First-principles data

Q: What does r2SCAN give for anti-CdI2-type Ti2O in P-3m1?
A: The mean specific surface energy of the Wulff polyhedron is 1.91 J/m2, the percentage of total facet area from the dominant form in the equilibrium morphology is 60 %, the equilibrium crystal shape (ECS) flatness is 1.1, the elongation of the Wulff shape is 1, the ECS sphericity is 0.90 and the formation energy at a particle size of 5 nm is -1.787 eV per atom.

Q: What does r2SCAN give for Ni3Ir in No. 139?
A: The mean specific surface energy of the Wulff polyhedron is 2.26 J/m2, the equilibrium crystal shape (ECS) flatness is 1, the elongation of the Wulff shape is 1.02, the ECS sphericity is 0.92 and the formation energy at a particle size of 5 nm is 0.227 eV per atom.

Q: What does r2SCAN give for Lu2ZrO5 in No. 2?
A: The mean specific surface energy of the Wulff polyhedron is 1.188 J/m2, the percentage of total facet area from the dominant form in the equilibrium morphology is 33 %, the equilibrium crystal shape (ECS) flatness is 1.23, the elongation of the Wulff shape is 1.03, the ECS sphericity is 0.87 and the formation energy at a particle size of 5 nm is -3.683 eV per atom.

Task: estimate the r2SCAN+D4 result for Nb2IrS7 in C2/m.
Answer: mean specific surface energy of the Wulff polyhedron 0.48 J/m2, percentage of total facet area from the dominant form in the equilibrium morphology 31 %, equilibrium crystal shape (ECS) flatness 2.05, elongation of the Wulff shape 1.66, ECS sphericity 0.78 and formation energy at a particle size of 5 nm -0.825 eV per atom

Q: What does r2SCAN+rVV10 give for Sc3S2 in No. 186?
A: The mean specific surface energy of the Wulff polyhedron is 1.153 J/m2, the percentage of total facet area from the dominant form in the equilibrium morphology is 50 %, the equilibrium crystal shape (ECS) flatness is 1, the elongation of the Wulff shape is 1.21, the ECS sphericity is 0.94 and the formation energy at a particle size of 5 nm is -1.531 eV per atom.

Q: What does r2SCAN+rVV10 give for Y2AsO in No. 166?
A: The mean specific surface energy of the Wulff polyhedron is 0.819 J/m2, the percentage of total facet area from the dominant form in the equilibrium morphology is 44 %, the equilibrium crystal shape (ECS) flatness is 1, the elongation of the Wulff shape is 1.04, the ECS sphericity is 0.91 and the formation energy at a particle size of 5 nm is -2.162 eV per atom.

Task: estimate the r2SCAN result for CaPtZn in Pnma (face: (1 0 1)).
Answer: mean specific surface energy of the Wulff polyhedron 0.98 J/m2, percentage of total facet area from the dominant form in the equilibrium morphology 22 %, equilibrium crystal shape (ECS) flatness 1.1, elongation of the Wulff shape 1.02, ECS sphericity 0.95 and formation energy at a particle size of 5 nm -0.711 eV per atom

Task: estimate the LDA result for As2Te2S in No. 166.
Answer: mean specific surface energy of the Wulff polyhedron 0.26 J/m2, percentage of total facet area from the dominant form in the equilibrium morphology 54 %, equilibrium crystal shape (ECS) flatness 3.12, elongation of the Wulff shape 1, ECS sphericity 0.76 and formation energy at a particle size of 5 nm -0.019 eV per atom